First-principles data

- Sc₂MgGe₂ (P4/mbm), (3 1 0) facet: DFT-r2SCAN work function Φ 3.84 eV
- TiAlSi (Cmcm), (1 3 1) facet: DFT-r2SCAN work function Φ 4.24 eV
- TiTa3Nb2 (Cmmm), (110) surface: DFT-PBEsol work function Φ 3.96 eV
- Zr₆ZnTe₂ (P6̄2m), (101̄0) facet: DFT-r2SCAN work function Φ 3.56 eV